DFT results

Compound, Symmetry, Case, Theory, Remark, Result
wurtzite cadmium oxide, P63mc, "Ag(Cd), doped with 5.56% silver and biaxially strained by -1% in the (0001) plane", PBEsol, -, "unit-cell parameter a 3.601 angstrom; c lattice constant 5.776 angstrom; ⟨d_NN⟩ (dopant site, 4-fold coordination) 2.207 angstrom; volumetric strain based on volume per atom -0.083 %"
IrRu, R-3m, "(10-11) face, 7.0 Å thick film", PBE, -, mean nearest-neighbour distance 2.615 angstrom; film thickness measured between the outermost atomic centers 6.117 angstrom; min. internuclear distance 2.602 angstrom
NbTiSi4, Pmma, "(100) face, 5.4 Å thick film", PBEsol, -, "near-Fermi-level density of states (DOS, window half-width ≈ 0.2 eV) 0.435 states/eV per atom"
GaAl3As4, P-43m, -, PBEsol, -, unit-cell parameter a 5.677 angstrom
Hg4CdSe4Te, Imm2, "(010) face, 4.5 Å thick film", PBE+D3(BJ), -, conduction band minimum below the vacuum level 4.23 eV
ZnNa6S4, P63mc, -, r2SCAN+D3(BJ), doubtful: it includes the strain energy of another functional's geometry, ΔH_f -1.32 eV per atom
C40 NbSi2, P6222, "(0001) surface, 10.9 Å film", PW91, doubtful: it includes the strain energy of another functional's geometry, specific surface energy 2.18 J/m^2
NbTaPdS6, Cm, "atomically thin sheet, 1-layer slab", PET-OMat-S (machine-learned potential), doubtful: it includes the strain energy of another functional's geometry, ΔH_f -0.83 eV per atom